Calculated properties

formula	symmetry	theory	remark	result
hexagonal Ca2Mg12Pd7	P-6, #174	DFT-r2SCAN	metallic, and in good metals electrons carry most of the heat	K/μ 2.98; speed of sound (longitudinal) 4.54 km/s; S-wave velocity VS 2.19 km/s; average sound velocity 2.46 km/s; ΘD 271 K; κ_min 0.68 W/(m K)
Rb4La3USe8	R-3m	r²SCAN+rVV10 shifted to the HSE06 gap	-	refractive index for 589 nm light polarised normal to the c axis 2.16; nc(589 nm) 2.15